CaYIr$_4$ (space group F-43m) was studied in DFT-LDA, where its V/N equals 17.1 Å^3/atom.
LaScSe$_3$ (space group Pnma) was studied in DFT (PBEsol) (remark: doubtful), where its static dielectric constant equals 24.9.
Ca$_3$Hf$_2$PbO$_9$ (space group P-3m1) was studied in r2SCAN+rVV10, where its effective mass of electrons equals 0.47 mₑ.
rock-salt BAs was studied in MS-PBEl, where its density of electronic states g(E) within roughly 0.2 eV on either side of the Fermi level equals 0.376 states/eV per atom, its mean carrier speed at the Fermi energy equals 12.78 10⁵ m/s and its energy difference ΔE with respect to the zincblende phase equals 960.4 meV/atom.